Computed values

Task: estimate the optB88-vdW result for a neutral H vacancy in LuH2 [I4/mmm] (under -2% of biaxial strain in the (001) plane, 24-atom cell).
Answer: density of states within about 0.4 eV of the Fermi level 0.236 states/eV per atom

Task: estimate the r²SCAN result for a neutral V(Si) center (next to 2 C) in Si3C [P-4m2, tetragonal] (32-atom cell).
Answer: density of states within about 0.4 eV of the Fermi level 0.192 states/eV per atom

Q: What does GGA-PBEsol give for a Hg(Al) center (7-fold site) in EuGaAl2As [P3m1, trigonal] (1 in 12) (remark: doubtful)?
A: The density of states within about 0.4 eV of the Fermi level is 0.780 states/eV per atom and the spin polarisation near the Fermi level is 64.95 %.

Q: What does GGA-PBEsol give for a Ge(Al) center (next to 6 Al and 6 Ti) in Ti2W2AlC3 [P3m1, trigonal] (16.7% Ge)?
A: The density of states within about 0.4 eV of the Fermi level is 0.307 states/eV per atom.

Task: estimate the GGA-PBE result for a neutral C interstitial in Hf2ZrC2N [P3m1] (under +2.4% of biaxial strain in the (0001) plane, 24-atom cell).
Answer: density of states within about 0.4 eV of the Fermi level 0.230 states/eV per atom

Task: estimate the LAK result for Cu3Au-type Ag3In (remark: doubtful: the k-mesh, or the interpolation on it, may be too coarse).
Answer: density of states within about 0.4 eV of the Fermi level 0.277 states/eV per atom

Q: What does GGA-PBE give for a F(N) center (next to 6 W) in TaW2N3 [P-6m2, hexagonal] (1 in 12)?
A: The density of states within about 0.4 eV of the Fermi level is 0.374 states/eV per atom.

Q: What does AM05 give for a Sb(Si) center (site 3 of 3) in Mo2Si3C5 [R3m, rhombohedral] (1 in 12)?
A: The density of states within about 0.4 eV of the Fermi level is 0.342 states/eV per atom.

Task: estimate the GGA-PBE result for an As(S) center (site 3 of 3) in WNbS3Te [P3m1, trigonal] (16.7% As) (remark: doubtful).
Answer: density of states within about 0.4 eV of the Fermi level 0.658 states/eV per atom

Task: estimate the GGA-PBE result for TaMoS2Te2 [P-6m2, hexagonal] (remark: doubtful).
Answer: density of states within about 0.4 eV of the Fermi level 0.484 states/eV per atom

Task: estimate the GGA-PBE result for a neutral V(Hf) center in HfZr2CN2 [P3m1, trigonal] (24-atom cell).
Answer: density of states within about 0.4 eV of the Fermi level 0.191 states/eV per atom

Task: estimate the r²SCAN+rVV10 result for Pt3TeS3Se2 [Cm, monoclinic] (remark: doubtful).
Answer: density of states within about 0.4 eV of the Fermi level 0.196 states/eV per atom